Computed values

Calculations on Mo1 O4 W1 (space group Cmmm) (-2.25% uniaxial deformation along [001], cell otherwise fixed) with HSE06 yield a calculated E_gap of 0.00 eV.

Calculations on Ga1 Hf2 N1 (space group Cm) with HSE06 yield a calculated E_gap of 0.00 eV.

With r2SCAN+SOC, we obtain for Ga1 Hf1 Sc1 Zn1 (space group F-43m) a calculated E_gap of 0.00 eV.

Calculations on Mo1 O12 Y6 (space group R-3) ([11-20], [1-100] shear strain component = +3%) with v2-sregTM yield a calculated E_gap of 2.43 eV.

With HSEsol, we obtain for N5 Nb4 (space group I4/m) (+1.5% uniaxial deformation along [100], cell otherwise fixed) a calculated E_gap of 0.00 eV.

Calculations on Cs3 Cu1 Rb2 Sb2 (space group R-3m) with vdW-DF3-opt1 yield a calculated E_gap of 0.85 eV.

With HSE06, we obtain for Al1 Ga3 P1 Sb3 (space group R3m) a calculated E_gap of 0.69 eV.

Calculations on Al1 I6 Rh1 (space group C2) with DD-RSH-CAM yield a calculated E_gap of 2.78 eV.

Measurements on unstrained MgSe (zinc blende, F-43m) find a band gap of 4.05 eV (300 K). With vdW-DF-C09, we obtain for zinc-blende magnesium selenide (space group F-43m) ((001) plane strained biaxially by +1.6%, remaining dimensions unchanged) a calculated E_gap of 2.57 eV.

Calculations on Pb4 S4 Se1 Zn1 (space group R3m) with HSE06 yield a calculated E_gap of 1.00 eV.

Calculations on gold monoiodide (AuI) (space group F-43m) with N12 yield a calculated E_gap of 0.00 eV.

With WC, we obtain for N1 V1 Zr1 (space group P3m1) a calculated E_gap of 0.00 eV.

Calculations on LaNiGa3 (space group I-4m2) with HSE06 yield a calculated E_gap of 0.00 eV.

With RS-DDH, we obtain for Al2 In1 N6 Sc2 Y1 (space group Cm) a calculated E_gap of 2.13 eV.

With HSEsol, we obtain for Ca2 Hf1 Sb4 Zr1 (space group P2/m) a calculated E_gap of 0.00 eV.

With LDA, we obtain for Rb2ZrClI5 (space group I4mm) a calculated E_gap of 1.28 eV.